Simulation summary

LAK + Boltzmann transport with a constant mean free path gives Ni3Sn in P63/mmc (r2SCAN structure) (remark: the same calculation in r2SCAN missed its lab check; the mean Hall coefficient's sign depends on the scattering that is assumed; so anisotropic that a polycrystal's value can lie far from the mean) an ordinary weak-field Hall coefficient at 295 K (negative if electron-like) (field along a) of -2.95 ×10⁻¹⁰ m³/C, an ordinary weak-field Hall coefficient at 295 K (negative if electron-like) (field along c) of 0.804 ×10⁻¹⁰ m³/C and an ordinary weak-field Hall coefficient at 295 K (negative if electron-like) (averaged over directions) of -1.70 ×10⁻¹⁰ m³/C.
PBE0-D3(BJ)//ωB97X-D3(BJ) predicts that the gas-phase dissociative electron attachment e⁻ + Si(NH2)(OMe)2 → Si(OMe)2 + NH2⁻ (remark: not checked against measurements) has a thermochemical threshold energy at 0 K of 1.98 eV.
optB88-vdW//rev-vdW-DF2 predicts that B2 IrAl (remark: not checked against measurements) has a harmonic free energy of formation at 200 °C of -0.925 eV/atom, a harmonic free energy of formation at 300 °C of -0.921 eV/atom and a harmonic free energy of formation at 400 °C of -0.916 eV/atom.
optB88-vdW//rev-vdW-DF2 predicts that Rh(acac)3 adsorbed on Si-terminated MnP-type RhSi(011) (axes b < a < c) (acac: acetylacetonate) (remark: the same calculation in rev-vdW-DF2 missed its lab check on binding energies) has a harmonic free energy of adsorption at 10 Pa (200 °C) of -0.18 eV, a harmonic free energy of adsorption at 10 Pa (300 °C) of 0.18 eV and a harmonic free energy of adsorption at 10 Pa (400 °C) of 0.53 eV.
ωB97M-V//ωB97X-D3(BJ) gives the gas-phase dissociation Al(iPr)Cl2 → AlCl2 + iPr (remark: not checked against measurements) a bond dissociation energy at 0 K of 3.19 eV.
harmonic transition-state theory on RPBE//rev-vdW-DF2 predicts that the reaction Ir(CH$_2$CHCH$_2$)(CO)$_3$* → Ir(CH$_2$CHCH$_2$)(CO)$_2$* + CO* on Si-terminated IrSi(011) (axes b < a < c) has a log10 of the forward rate constant in s⁻¹ (200 °C) of 13.0, a log10 of the forward rate constant in s⁻¹ (300 °C) of 13.1, a log10 of the forward rate constant in s⁻¹ (400 °C) of 13.1, a log10 of the backward rate constant in s⁻¹ (300 °C, per site at unit coverages) of 5.6 and a log10 of the reaction probability per collision from the gas (300 °C) of 0.0.
ωB97X-D3(BJ) predicts that the gas-phase adduct of RhCl(CO)$_2$ with HI preceding oxidative addition to form RhHClI(CO)$_2$ (spin multiplicity 1) has an entropy at 298 K and 1 bar relative to the separated reactants of -140.2 J/(mol K) and a total Hirshfeld charge on the first reactant's atoms of -0.23 e.
HSE06 predicts that wurtzite-structure AlN containing 25 at.% calcium and 12.5 at.% tantalum relative to total cations (zero stress, one Al$_{30}$Ca$_{12}$Ta$_6$N$_{48}$ special quasirandom structure (SQS)) has a longitudinal sound speed along c at open circuit of 6.07 km/s.
r²SCAN+rVV10 gives polar orthorhombic (Pca21) ZrO2 with Sn on 3.12% of the cation sites and uncompensated vacancies on 3.12% of the O sites (stress-free, one quasi-random Zr31SnO62 cell, uniform polarization reversal with oxygen crossing the cation planes, through Pbcm) a volume per cation site (at the transition state) of 32.97 Å³ and a theoretical band gap (at the transition state) of 1.8 eV.
r2SCAN predicts that an O atom (bonded to 4 In; to 3 In without the defect; 2.64 Å from the defect) at interstitial H (charge -1; as H on metal; nearest metals In at 1.9 Å, Zn at 2.0 Å, In at 2.0 Å, Ga at 3.2 Å and In at 3.5 Å) in amorphous In-Ga-Zn oxide (In:Ga:Zn = 4:1:1) (remark: not checked against measurements; a learned potential made the glass; usually not the lowest form at this charge; without the cell's charged background, about 0.2 eV higher per unit of positive charge; with the core hole its sign may differ) has an initial-state O 1s binding-energy shift (relative to its element's mean in the defect-free film) of -0.53 eV and an initial-state O 1s binding-energy shift (relative to the same atom without the defect) of -0.06 eV.
ωB97X-D3(BJ) gives gaseous SiCl3(OSiMe3) (name: trichloro(trimethylsiloxy)silane) a zero-point energy of 3.345 eV.
ωB97M-V//ωB97X-D3(BJ) predicts that the gas-phase dissociative electron attachment e⁻ + SiHCl2I → SiCl2I + H⁻ (remark: not checked against measurements) has a thermochemical threshold energy at 0 K of 3.02 eV.
PBEsol on rescaled r²SCAN geometries (VASP) gives Mg on Sc's site at the coherent twin boundary on (111) in Al$_3$Sc in Pm-3m (twin and matrix are mirror images) (remark: not checked against measurements) a segregation energy (on the site nearest the fault plane, negative if bound) of -0.105 eV.
RPBE//PBE0-D3(BJ) gives the gas-phase reaction TaBr4 → TaBr3 + Br (remark: not checked against measurements; a ground state's spin is unsure) a reaction enthalpy at 298 K of 344.8 kJ/mol.
HSE06-D3(BJ) on r²SCAN+rVV10 geometries predicts that a single neon atom on a pristine suspended graphene membrane (at the TS for diffusion through the layer) (remark: bonds of the sheet break open) has a size of the largest atomic moment that opposes the main one (in its PAW sphere) of 0.28 μB and a size of the largest atomic moment (in its PAW sphere) of 0.28 μB.
harmonic transition-state theory on rev-vdW-DF2 predicts that SiICH$_2$CHCH$_2$* → CH$_2$CHCH$_2$* + SiI* on Co/Si-terminated CoSi(100) (remark: this method missed its lab check on barriers) has a log10 of the forward rate constant in s⁻¹ (200 °C) of 2.8, a log10 of the forward rate constant in s⁻¹ (300 °C) of 4.6, a log10 of the forward rate constant in s⁻¹ (400 °C) of 5.8 and a log10 of the backward rate constant in s⁻¹ (300 °C, per site at unit coverages) of 6.0.